DFT results

Within r2SCAN with spin–orbit coupling, C6H5O3N (P21/m) is found to have an energy separation of the spin-split valence bands of 0.00 meV, a coefficient α of the SOC-induced valence-band spin splitting of 0.00 eV Å, a SOC-induced conduction-band spin splitting of 0.00 meV and a SOC-induced spin-splitting parameter α (conduction band) of 0.00 eV Å.